YCuGa5 in P4/mmm; DFT (PBEsol); lowest optical phonon at the zone centre (negative if imaginary): 72.57 cm⁻¹; resistivity from phonons at 300 K (in the basal plane): 18.54 μΩ cm; resistivity from phonons at 300 K (along c): 26.34 μΩ cm; electron-phonon coupling constant λ: 0.718; electrons' mean free path at 300 K: 5.739 nm
PdRuZr₄ in No. 123; DFT (PBEsol); density of states within about 0.2 eV of the Fermi level: 0.796 states/eV per atom; shear modulus (Hill average): 58.73 GPa; Young's modulus (Hill average): 154.9 GPa; elastic constant C11: 239.8 GPa; elastic constant C12: 97.40 GPa; elastic constant C13: 111.0 GPa
Cr₈Ta₃Hf in No. 115; r2SCAN-L; density of states within about 0.4 eV of the Fermi level: 0.884 states/eV per atom
Zr3PbO8 in C222; r2SCAN meta-GGA (remark: doubtful); hole mass (harmonic mean over directions): 3.046 m_e
lithium metatitanate (Li₂TiO₃) in No. 65; TPSS; calculated band gap: 2.19 eV
Na2HgSnSe2S2 in C2; HSE06 hybrid DFT (remark: doubtful: it includes the strain energy of another functional's geometry); energy of mixing from Na2HgSnSe4 and Na2HgSnS4 in the I-4 structure: 3.062 meV/atom
Cu₂BeGeS₄ in No. 121; DFT-LDA (remark: without LO-TO splitting); highest zone-center phonon frequency: 576 cm⁻¹
CdCl2 in I-42d; r2SCAN meta-GGA; density: 3.427 g/cm³; mean distance to the nearest neighbour: 2.491 Å; lattice constant a: 5.484 Å; lattice constant c: 11.81 Å; mean distance from the Cd site to its 4 nearest neighbours: 2.491 Å [experiment: CdCl2 (R-3m): density = 4.05 g/cm³ (298 K)]
Ag2ZnSnSe3S in Cm; r2SCAN meta-GGA (remark: without LO-TO splitting); highest zone-center phonon frequency: 312 cm⁻¹
perovskite RuYO₃, +1.6% (010) biaxial strain; MACE-MPA-0 (machine-learned potential) (remark: without LO-TO splitting); highest zone-center phonon frequency: 524 cm⁻¹
BiSO3F in P21/m; HSE06 hybrid DFT; bulk modulus: 40 GPa
tetragonal scheelite bismuth vanadium tetraoxide; HSE06 hybrid DFT; calculated smallest direct gap: 3.488 eV
AlWNb₆ in No. 200; r2SCAN+D3(BJ)+SOC; volume: 17.2 Å³ per atom
ScLuO3 in P-6m2; DFT-LDA; calculated band gap: 1.50 eV
Al₃Co₂Mn in No. 123; r2SCAN meta-GGA (remark: doubtful); bulk modulus: 125 GPa
Y3Sc2In2N7 in R-3m; PET-MAD-S 1.6 (machine-learned potential); volume: 13.1 Å³ per atom